Computed values

Q: What does LAK on r²SCAN geometries give for an O vacancy holding one H (charge 0; as H on metal; the missing O was bonded to 1 Ga and 2 Zn; nearest metals Ga at 1.9 Å, Zn at 2.0 Å, Zn at 2.3 Å, In at 2.8 Å and Zn at 3.5 Å) in amorphous In-Ga-Zn-O (In:Ga:Zn = 1:1:4) (remark: not checked against measurements; a learned potential made the glass; it may ionize in a larger cell; this form is never the stable one in HSE06)?
A: The In, Ga and H hyperfine-induced ESR width (SD of the full spectrum about its centre) is 513.0 mT, the RMS field spread σB of the whole In, Ga and H EPR hyperfine pattern about its center of gravity (largest single-nucleus contribution excluded) is 5.3 mT and the spin participation ratio (as a fraction of a cell of about 160 atoms) is 0.033.

Q: What does DFT-r2SCAN give for an O vacancy holding one H (charge 0; as H on metal; the missing O was bonded to 3 In and 1 Zn; nearest metals In at 2.0 Å, In at 2.1 Å, In at 2.4 Å, Zn at 2.5 Å and Zn at 3.5 Å) in amorphous In-Ga-Zn-O (In:Ga:Zn = 2:1:1) (remark: not checked against measurements; a learned potential made the glass; it may ionize in a larger cell; this form is never the stable one in HSE06)?
A: The In, Ga and H hyperfine-induced ESR width (SD of the full spectrum about its centre) is 260.6 mT, the RMS field spread σB of the whole In, Ga and H EPR hyperfine pattern about its center of gravity (largest single-nucleus contribution excluded) is 123.2 mT and the spin participation ratio (as a fraction of a cell of about 170 atoms) is 0.075.

Q: What does DFT-r2SCAN give for an O vacancy with one H 3.9 Å away (charge 0; as H on metal; the missing O was bonded to 1 In and 2 Ga; the metals nearest to the vacant site are Ga at 1.4 Å, In at 2.2 Å, In at 2.5 Å, In at 2.6 Å and In at 3.6 Å) in amorphous In-Ga oxide (In:Ga = 3:1) (remark: not checked against measurements; a learned potential made the glass; this form is never the stable one in HSE06)?
A: The In, Ga and H hyperfine-induced ESR width (SD of the full spectrum about its centre) is 70.5 mT, the RMS field spread σB of the whole In, Ga and H EPR hyperfine pattern about its center of gravity (largest single-nucleus contribution excluded) is 52.7 mT and the spin participation ratio (as a fraction of a cell of about 180 atoms) is 0.053.

Q: What does LAK on r²SCAN geometries give for an O vacancy holding one H (charge 0; as H on metal; the missing O was bonded to 3 In; nearest metals In at 2.1 Å, In at 2.2 Å, In at 2.8 Å, In at 3.5 Å and Zn at 3.6 Å) in amorphous In-Zn oxide (In:Zn = 1:5) (remark: not checked against measurements; a learned potential made the glass; it may ionize in a larger cell; this form is never the stable one in HSE06)?
A: The In, Ga and H hyperfine-induced ESR width (SD of the full spectrum about its centre) is 671.2 mT, the RMS field spread σB of the whole In, Ga and H EPR hyperfine pattern about its center of gravity (largest single-nucleus contribution excluded) is 5.7 mT and the spin participation ratio (as a fraction of a cell of about 150 atoms) is 0.032.

Task: estimate the LAK on r²SCAN geometries result for an O vacancy holding one H (charge 0; as H on metal; the missing O was bonded to 2 In and 1 Zn; nearest metals In at 2.0 Å, Zn at 2.1 Å, In at 2.6 Å, Ga at 3.2 Å and Ga at 3.3 Å) in amorphous InGaZnO4 cooled from the melt at 270 K/ps (remark: not checked against measurements; a learned potential made the glass; it may ionize in a larger cell; this form is never the stable one in HSE06).
Answer: In, Ga and H hyperfine-induced ESR width (SD of the full spectrum about its centre) 680.9 mT, RMS field spread σB of the whole In, Ga and H EPR hyperfine pattern about its center of gravity (largest single-nucleus contribution excluded) 41.2 mT and spin participation ratio (as a fraction of a cell of about 170 atoms) 0.031

Task: estimate the HSE06 on r²SCAN geometries result for an O vacancy holding one H (charge 0; as H on metal; the missing O was bonded to 2 In and 2 Zn; nearest metals Zn at 1.8 Å, Zn at 2.1 Å, In at 2.5 Å, In at 2.8 Å and In at 3.1 Å) in a-In-Zn-O (cation ratio In:Zn = 2:1) (remark: not checked against measurements; a learned potential made the glass; it may ionize in a larger cell; this form is never the stable one in HSE06).
Answer: In, Ga and H hyperfine-induced ESR width (SD of the full spectrum about its centre) 441.1 mT, RMS field spread σB of the whole In, Ga and H EPR hyperfine pattern about its center of gravity (largest single-nucleus contribution excluded) 12.8 mT and spin participation ratio (as a fraction of a cell of about 170 atoms) 0.035

Q: What does LAK on r²SCAN geometries give for an O vacancy holding one H (charge 0; with one electron trapped on metals) in a-In-Zn-O (cation ratio In:Zn = 1:3) (remark: not checked against measurements; a learned potential made the glass; such forms are almost never the stable ones; most sites may ionize in a larger cell; some sites aren't minima in HSE06)?
A: The standard deviation of the full EPR spectrum due to In, Ga and H hyperfine coupling, averaged over 4 sites is 169.3 mT, the σ of the entire EPR pattern (In, Ga and H hfs), min of 4 sites is 12.5 mT, the σ of the entire EPR pattern (In, Ga and H hfs), max of 4 sites is 483.9 mT and the site-to-site scatter (1σ, 4 sites) in the standard deviation of the entire EPR pattern arising from In, Ga and H hyperfine interactions is 213.2 mT.

Task: estimate the LAK on r²SCAN geometries result for an O vacancy holding one H (charge 0; as H on metal; the missing O was bonded to 1 In, 1 Ga and 2 Zn; nearest metals Ga at 1.9 Å, Zn at 2.0 Å, Zn at 2.3 Å, In at 2.8 Å and Ga at 3.6 Å) in amorphous In-Ga-Zn-O (In:Ga:Zn = 1:3:6) (remark: not checked against measurements; a learned potential made the glass; it may ionize in a larger cell; this form is never the stable one in HSE06).
Answer: In, Ga and H hyperfine-induced ESR width (SD of the full spectrum about its centre) 626.1 mT, RMS field spread σB of the whole In, Ga and H EPR hyperfine pattern about its center of gravity (largest single-nucleus contribution excluded) 6.5 mT and spin participation ratio (as a fraction of a cell of about 150 atoms) 0.036

Q: What does LAK on r²SCAN geometries give for an O vacancy (charge +1) in a-Ga-Zn-O (cation ratio Ga:Zn = 5:1) (remark: not checked against measurements; a learned potential made the glass; such forms are almost never the stable ones; some sites may ionize in a larger cell; some sites aren't minima in HSE06)?
A: The standard deviation of the full EPR spectrum due to In, Ga and H hyperfine coupling, averaged over 32 sites is 99.1 mT, the σ of the entire EPR pattern (In, Ga and H hfs), min of 32 sites is 40.5 mT, the σ of the entire EPR pattern (In, Ga and H hfs), max of 32 sites is 176.5 mT and the site-to-site scatter (1σ, 32 sites) in the standard deviation of the entire EPR pattern arising from In, Ga and H hyperfine interactions is 38.0 mT.

Task: estimate the DFT-r2SCAN result for an O vacancy holding one H (charge 0; as H on metal; the missing O was bonded to 2 In, 1 Ga and 1 Zn; nearest metals Zn at 1.9 Å, Ga at 2.0 Å, In at 2.5 Å, In at 3.0 Å and In at 3.6 Å) in amorphous In-Ga-Zn-O (In:Ga:Zn = 3:2:1) (remark: not checked against measurements; a learned potential made the glass; it may ionize in a larger cell; this form is never the stable one in HSE06).
Answer: In, Ga and H hyperfine-induced ESR width (SD of the full spectrum about its centre) 130.2 mT, RMS field spread σB of the whole In, Ga and H EPR hyperfine pattern about its center of gravity (largest single-nucleus contribution excluded) 81.7 mT and spin participation ratio (as a fraction of a cell of about 170 atoms) 0.034

Task: estimate the DFT-r2SCAN result for an O vacancy holding one H (charge 0; as H on metal; the missing O was bonded to 4 Zn; nearest metals Zn at 2.0 Å, Zn at 2.0 Å, Zn at 2.1 Å, Zn at 2.3 Å and Zn at 3.5 Å) in a-Ga-Zn-O (cation ratio Ga:Zn = 1:5) (remark: not checked against measurements; a learned potential made the glass; it may ionize in a larger cell; this form is never the stable one in HSE06).
Answer: In, Ga and H hyperfine-induced ESR width (SD of the full spectrum about its centre) 1.6 mT, RMS field spread σB of the whole In, Ga and H EPR hyperfine pattern about its center of gravity (largest single-nucleus contribution excluded) 1.0 mT and spin participation ratio (as a fraction of a cell of about 150 atoms) 0.056

Task: estimate the LAK on r²SCAN geometries result for an O vacancy holding one H (charge 0; as H on metal; the missing O was bonded to 1 In, 2 Ga and 1 Zn; nearest metals Ga at 1.8 Å, In at 1.9 Å, Zn at 2.6 Å, Ga at 2.6 Å and In at 3.6 Å) in amorphous In-Ga-Zn-O (In:Ga:Zn = 1:2:1) (remark: not checked against measurements; a learned potential made the glass; this form is never the stable one in HSE06).
Answer: In, Ga and H hyperfine-induced ESR width (SD of the full spectrum about its centre) 126.3 mT, RMS field spread σB of the whole In, Ga and H EPR hyperfine pattern about its center of gravity (largest single-nucleus contribution excluded) 70.9 mT and spin participation ratio (as a fraction of a cell of about 170 atoms) 0.046